DFT results

Crystal	Symmetry	System	Method	Remark	Total spin moment per cell [μ_B]	Largest single-site spin moment (m_max) [μ_B]
Al8N7P	Cm	neutral vacant aluminum site (site 2 of 8), supercell size: 32 atoms	GGA-PBEsol	doubtful	0.191	0.010
double perovskite Ca2OsInO6	-	neutral vacant oxygen site (next to 1 Os), supercell size: 40 atoms	DFT-LDA	not the ground state	11.93	1.903